First-principles data

Task: estimate the r2SCAN-D4//ωB97X-D3(BJ) result for the gas-phase dissociative ionization e⁻ + SiCpMe → SiCp + CH3⁺ + 2 e⁻ (remark: not checked against measurements).
Answer: reaction threshold energy from thermochemistry at 0 K 12.84 eV

Q: What does B2GP-PLYP-D3(BJ)//ωB97X-D3(BJ) give for the gas-phase dipolar dissociation e⁻ + W(NO) → W⁺ + NO⁻ + e⁻ (remark: not checked against measurements; a ground state's spin is unsure)?
A: The reaction threshold energy from thermochemistry at 0 K is 10.37 eV.